First-principles data

With MGGAC, we obtain for C5H8N4O4 in Cc (6 GPa) a mean electron effective mass of 3.32 m_e. With EAM (force field), we obtain for Au2Ni in C2/m a volume of 15.1 Å³/atom. With r2SCAN meta-GGA, we obtain for ZrBi3CuNa2S8 in C2/m a volume of 23.3 Å³/atom. Calculations on Ca3MgZn2N2Bi2 in Pm with vdW-DF3-opt1 yield a calculated band gap of 0.00 eV.